| formula | symmetry | case | method | result | lab value |
|---|---|---|---|---|---|
| Rb₂VO₃ | Cmcm | species: O2, start: crystal | r2SCAN+U | first-step O₂ uptake by mass 1.8 % | - |
| CuCl₂ | P2₁/c | - | r2SCAN+D4 | ΔHf -0.71 eV per atom | CuCl2 (C2/m): formation enthalpy -220.1 kJ/mol, or -0.7604 eV/atom (298 K) |
| Cs3BiF6 | P42/m | - | r²SCAN | atomic volume 28.8 Å^3/atom | - |
| LaOSe | I4₁/acd | - | r2SCAN+rVV10 | crystal density 6.24 g cm⁻³; E_hull (compound itself excluded from the hull) 25 meV per atom; crystal binding energy relative to isolated atoms 6.13 eV per atom | - |